Computed values

Q: What does HISS give for Zn on Hf's site near the interface of amorphous HfO2 on amorphous InGaZnO4 (2.6 Å into the amorphous HfO2 from interface 2, at a site bonded to 6 O) (remark: one site in one model; a metastable level in HSE06; the same calculation in HSE06 missed its lab check)?
A: The defect level (-1/-2) above EV of a-InGaZnO4 is 1.86 eV.

Task: estimate the HSE result for near-interface N_O in an a-Al2O3/a-InGaZnO4 stack (depth in a-InGaZnO4 = 6.5 Å, relative to interface 1) (remark: one site in one model; a metastable level; the glass itself may hold the carrier; includes a wider rearrangement of the stack; this method missed its lab check).
Answer: defect level (+4/+3) above EV of a-InGaZnO4 0.82 eV

Task: estimate the HISS result for N_O + F near the interface of amorphous SiO2 on amorphous InGaZnO4 (depth in a-InGaZnO4 = 1.3 Å, relative to interface 1) (remark: one site in one model; includes a wider rearrangement of the stack; an unsure charge correction; its depth differs with its charge; the same calculation in HSE06 missed its lab check).
Answer: defect level (+6/+4) above EV of a-InGaZnO4 1.43 eV and defect level (+4/+2) above EV of a-InGaZnO4 2.36 eV